1. Zn2NiMn (I4/mmm, #139), at 3 GPa: HISS (remark: doubtful: it relaxed to a cell whose proportions differ from the given one's by over 8%) computed band gap 0.00 eV
2. K3NiO2 (P42/mnm): mBEEF computed band gap 1.21 eV
3. Ni2CoIr5 (I4/mmm, #139): GGA-PBEsol computed band gap 0.00 eV
4. Ni4PtFe (Cmmm, #65): OFR2 computed band gap 0.00 eV
5. HgGa4As4S (R3m), +2.4% biaxial strain in the (10-10) plane, other dimensions held: HSE computed band gap 0.70 eV
6. LiRu2Mn (Fm-3m, #225): WC (remark: not the ground state) computed band gap 0.00 eV
7. GaCu3Ca2 (R-3m, #166): BEEF-vdW computed band gap 0.00 eV
8. CH3N3O2Se (P-1): PBEsol+D3(BJ) computed band gap 3.47 eV
9. SnCdPbTe3 (P3m1, #156): LDA computed band gap 0.00 eV
10. MgZnC (F-43m): HSE computed band gap 1.47 eV
11. Ag2CuAl3 (P3m1): LDA computed band gap 0.00 eV
12. PtRbF6 (R-3m, #166): GGA-PBEsol computed band gap 0.00 eV
13. Mg3Cd2HgTe6 (Cm), +3% uniaxial strain along [100]: GLLB-SC computed band gap 1.76 eV
14. C4H5NO4S (P-1, #2), +2% biaxial strain in the (100) plane: r²SCAN+rVV10 computed band gap 3.93 eV
15. CoNi3GeSi3 (R3), +3% biaxial strain in the (0001) plane, other dimensions held: HSE computed band gap 0.00 eV
16. Zn2OCl2 (Fddd, #70), +1.5% uniaxial strain along [001], other dimensions held: LDA computed band gap 2.34 eV
17. ordered Sn0.4Ge0.6Se0.4Te0.6 (C2/m, #12): HSE computed band gap 0.29 eV
18. rhodium, +1% biaxial strain in the (110) plane: OFR2 computed band gap 0.00 eV [measured: unstrained Rh (Fm-3m): band gap 0 eV (a metal, no gap)]
19. C5H5ClIN (P21/m, #11), -2.25% uniaxial strain along [001], other dimensions held: GW (G0W0 from r²SCAN) computed band gap 4.64 eV
20. NiW3Ti2 (C2, #5), at 8 GPa: HSE computed band gap 0.00 eV
21. C2N2S2Se (Pnma, #62), +3.6% biaxial strain in the (001) plane: r²SCAN+D3(BJ)-ATM computed band gap 2.35 eV
22. Ag2Au5 (R-3m): HSE computed band gap 0.00 eV
23. C5H10F6N2O4S2 (P21/c, #14): DD-RSH-CAM computed band gap 10.95 eV
24. MnMoWV (P42/mmc, #131): GGA-PBEsol computed band gap 0.00 eV
25. AlPt7 (Fm-3m, #225), +3% uniaxial strain along [111]: GGA-PBEsol computed band gap 0.00 eV
26. scandium(III) selenide (Immm, #71), on the lattice of Ag2Se3: HSE computed band gap 0.00 eV [measured: unstrained Sc2Se3 (Fddd): band gap 2.13 eV]
27. tetragonal molybdenum monoboride, +3% uniaxial strain along [001]: r²SCAN+rVV10+SOC computed band gap 0.00 eV [measured: unstrained MoB (α, I41/amd): band gap 0 eV (metallic, no gap)]
28. PtTi3S8 (R-3m, #166): evGW@r²SCAN computed band gap 1.14 eV
29. Zr2Pt2Se7Te (P3m1), +2.4% shear strain between [1-100] and [11-20]: HSE06+D3(BJ) computed band gap 0.00 eV
30. PbTl2HgBr4 (C2/m, #12), -1.5% biaxial strain in the (100) plane: r²SCAN computed band gap 2.13 eV
31. RhLuH6 (R-3m, #166): HSE computed band gap 1.67 eV
32. WTiN2 (P3m1, #156): LAK computed band gap 0.00 eV